Calculated properties

When Ca₂Pt₂Cd [Immm, orthorhombic] (relaxed using the r2SCAN functional, a the shortest axis and c the longest) is calculated with LAK + Boltzmann transport with a constant relaxation time (remark: the same calculation in r2SCAN missed its lab check on Hall coefficients for a constant mean free path), the ordinary low-field Hall coefficient R_H for B ∥ a at 295 K (negative for electrons) is -0.788 ×10⁻¹⁰ m³/C, the initial slope dρ_H/dB of the ordinary Hall resistivity for B ∥ b at 295 K (negative if electron-like) is -1.49 ×10⁻¹⁰ m³/C, the weak-field ordinary Hall constant at 295 K for a c-axis field (positive if hole-like) is -0.897 ×10⁻¹⁰ m³/C and the directional mean of the ordinary Hall coefficient for ω_cτ ≪ 1 at 295 K (R_H < 0 for electrons) is -1.06 ×10⁻¹⁰ m³/C.
When interstitial O at the asymmetric 35.4° grain boundary (1 -4 1)/(-11 -4 5) (Σ27) in fcc Rh (site ranked 3 of 146 from the most stable by a learned potential, 1.09 solute atoms per nm²) is calculated with DFT (PBEsol) (remark: not checked against measurements), the binding energy relative to the solute's most stable bulk Rh site, negative when bound is -2.24 eV.